DFT results

With HSE06 (partly with r2SCAN force constants) + T-matrix, we obtain for P on N's site in beta-Si3N4 (P63/m) (6h N site, charge -2, P relaxed off the site) (remark: not checked against measurements; the defect's scattering is probably a little low; a charged defect's resonance can depend on the cell's size; this method makes the pure crystal's conductivity far too high) a lowest phonon scattering resonance frequency (sharp or broad) from phase-shift analysis of 4.6 THz.
Calculations on barium on a lattice site in cubic diamond (carbon) (zero net charge) with HSE06 (partly with r2SCAN force constants) + T-matrix (remark: not checked against measurements; from a small supercell, whose images affect the defect strongly) yield a lowest phonon scattering resonance frequency (sharp or broad) from phase-shift analysis of 5.4 THz.
Calculations on an erbium dopant on a silicon site in 4H-silicon carbide (4H structure, k site of the Si sublattice, defect charge -1) with r2SCAN + T-matrix (remark: not checked against measurements; the defect's scattering is probably a little low; a charged defect's resonance can depend on the cell's size) yield a lowest phonon scattering resonance frequency (sharp or broad) from phase-shift analysis of 3.0 THz.
With r2SCAN + T-matrix, we obtain for a magnesium dopant on a gallium site in corundum-type gallium oxide (in the q = -1 charge state) (remark: not checked against measurements; the defect's scattering is probably a little low; a charged defect's resonance can depend on the cell's size) a lowest phonon scattering resonance frequency (sharp or broad) from phase-shift analysis of 4.9 THz.
Calculations on a palladium dopant on an aluminum site in corundum (alumina) (in the q = +1 charge state) with r2SCAN + T-matrix (remark: not checked against measurements; the defect's scattering is probably a little low; a charged defect's resonance can depend on the cell's size) yield a lowest phonon scattering resonance frequency (sharp or broad) from phase-shift analysis of 9.0 THz.
Calculations on W on Ge's site in rutile GeO2 (P42/mnm) (charge +2) with r2SCAN + T-matrix (remark: not checked against measurements; the defect's scattering is probably a little low; a charged defect's resonance can depend on the cell's size) yield a lowest phonon scattering resonance frequency (sharp or broad) from phase-shift analysis of 1.5 THz.
Calculations on a vacancy on As's site in zinc-blende AlAs (F-43m) (charge +1) with r2SCAN + T-matrix (remark: not checked against measurements; the defect's scattering is probably a little low; a charged defect's resonance can depend on the cell's size; a lower structure may have been missed; this charge state may not be the stable one; rough, as an atom is too loosely held to be harmonic) yield a lowest phonon scattering resonance frequency (sharp or broad) from phase-shift analysis of 1.4 THz.
Calculations on In on Ga's site in wurtzite GaN (P63mc) (neutral) with PBEsol (partly with r2SCAN force constants) + T-matrix (remark: not checked against measurements) yield a lowest phonon scattering resonance frequency (sharp or broad) from phase-shift analysis of 3.7 THz.